According to r2SCAN-D4//ωB97X-D3(BJ), H⁻ formation from gaseous AlH(AsH₃) by electron-induced ion-pair dissociation, leaving Al(AsH₃)⁺ (remark: not checked against measurements; the neutral has a lower form) has a thermochemical threshold energy at 0 K of 7.82 eV.
At the ωB97M-V//ωB97X-D3(BJ) level, the gas-phase dissociative ionization e⁻ + AlH2(NEt2) → AlH2⁺ + NEt2 + 2 e⁻ (remark: not checked against measurements) shows a thermochemical threshold energy at 0 K of 11.02 eV.